Within DFT-r2SCAN, hexagonal La2CuGa3(10-13) [P-6m2, #187] is found to have a surface energy σ of 1.08 J m-2.
Within DFT-r2SCAN, zircon-type ScVO4 is found to have a G of 47 GPa and a Young's modulus E of 129 GPa.
trigonal InSbSe(01-15) [P3m1, #156] was studied in r2SCAN+rVV10 (remark: may be polar), where its surface energy σ equals 0.57 J m-2.
Within DFT-HSE06, columbite FeNb2O6 is found to have a calculated direct band gap of 2.00 eV and a calculated E_gap with SO coupling of 1.99 eV. When it is measured, the band gap is 2.08 eV (columbite, Fe2+ to Nb5+ charge transfer) and the optical gap is 2.08 eV (columbite, Fe2+ to Nb5+ charge-transfer transition).